First-principles data

[DD-r²SCAN] monoclinic zirconium dioxide (P21/c, No. 14), interstitial N atom, net spin 0 μB at charge +3 and 1 μB at charge +2 (remark: such values missed their lab check): vertical emission energy for radiative electron capture at charge state +3 = 3.21 eV, vertical photoionisation energy for electron release from charge state +2 = 5.93 eV
[DD-r²SCAN] rutile TiO2 (P42/mnm), Pd on Ti's site, net spin 1 μB at charge -1 and 2 μB at charge -2 (remark: depends on the cell's size; the host also self-traps holes; such values missed their lab check): Eem for hole capture at q = -2 (vertical, if radiative) = 0.91 eV, vertical optical ionization energy, hole to the valence band, initial charge state -1 = 3.16 eV